DFT-r2SCAN gives Y8Mg2In (space group C2/m) an occupation n_4d per Y atom of 2.2, a normalized first moment of the occupied Y 4d projected density of states about E_F of -0.97 eV, an occupation n_5s per In atom of 1.2, a normalized first moment of the occupied In 5s projected density of states about E_F of -5.59 eV, an occupation n_5p per In atom of 2.7 and a normalized first moment of the occupied In 5p projected density of states about E_F of -1.64 eV.
DFT-r2SCAN gives NaS3 (space group P21/c) an occupation n_3p per S atom of 4.3 and a centroid of the occupied S 3p PDOS (E_VBM = 0) of -3.21 eV.
r2SCAN+rVV10 predicts that TlCd2InBr6 (space group C2/c) has a centroid of the occupied In 5s PDOS (E_VBM = 0) of -2.35 eV, an occupation n_5p per In atom of 0.9, an occupation n_4p per Br atom of 5.5 and a centroid of the occupied Br 4p PDOS (E_VBM = 0) of -2.43 eV.
DFT-r2SCAN predicts that BaSrGeO4 (space group P21/m) has a B_0 of 58 GPa.